1. TaMoSe4 [P-6m2], Cl substituting for Se (next to 3 Ta), 1 in 16: r2SCAN+D3(BJ) substitution energy E$_{sub}$ -1.07 eV
2. tin carbide [P6$_{3}$mc], substitutional gallium impurity at the tin site (Ga$_{\mathrm{Sn}}$) (site 2 of 2), site fraction 1/16: PBEsol (remark: doubtful) substitution energy E$_{sub}$ 0.28 eV
3. CSi3 [P3m1], As substituting for Si (site 6 of 6), 1 in 24: SCAN (remark: doubtful: it includes the strain energy of another functional's geometry) substitution energy E$_{sub}$ 0.44 eV
4. Ga$_{2}$Al$_{3}$As$_{4}$Sb [R3m], substitutional zinc impurity at the aluminum site (Zn$_{\mathrm{Al}}$) (site 1 of 3), site fraction 1/12: PBE+D3(BJ) (remark: doubtful: it includes the strain energy of another functional's geometry) substitution energy E$_{sub}$ 0.73 eV
5. GeSiO$_{4}$ [Cmmm], substitutional chlorine impurity at the oxygen site (Cl$_{\mathrm{O}}$) (next to 1 Ge and 2 Si), site fraction 1/16: r²SCAN (remark: doubtful: it includes the strain energy of another functional's geometry) substitution energy E$_{sub}$ 6.68 eV
6. RuCoNi$_{2}$Si$_{8}$ [P2/m], substitutional copper impurity at the nickel site (Cu$_{\mathrm{Ni}}$) (site 2 of 2), site fraction 1/4: PET-OMat-S (machine-learned potential) substitution energy E$_{sub}$ 1.38 eV
7. Cd$_{2}$Hg$_{2}$SeTe$_{3}$ [P3m1], substitutional arsenic impurity at the selenium site (As$_{\mathrm{Se}}$), site fraction 1/4: PBEsol substitution energy E$_{sub}$ 1.10 eV
8. Hf$_{3}$Sb [P6$_{3}$/mmc], substitutional lead impurity at the antimony site (Pb$_{\mathrm{Sb}}$), site fraction 1/6: LDA (remark: doubtful: it includes the strain energy of another functional's geometry) substitution energy E$_{sub}$ 0.87 eV
9. phenacite-type germanium nitride, substitutional bismuth impurity at the germanium site (Bi$_{\mathrm{Ge}}$), site fraction 1/12: PET-OMat-S (machine-learned potential) substitution energy E$_{sub}$ 4.42 eV
10. TaNbO5 [P1], Mo substituting for Nb, 1 in 4: PBE substitution energy E$_{sub}$ 2.99 eV
11. CuAu-ordered InGaP$_{2}$ [P$\bar{4}$m2], substitutional lead impurity at the indium site (Pb$_{\mathrm{In}}$), site fraction 1/8: MACE-MPA-0 (machine-learned potential) substitution energy E$_{sub}$ 1.41 eV
12. β-cristobalite silica [I$\bar{4}$2d], substitutional fluorine impurity at the oxygen site (F$_{\mathrm{O}}$), site fraction 1/16: PBEsol substitution energy E$_{sub}$ 3.82 eV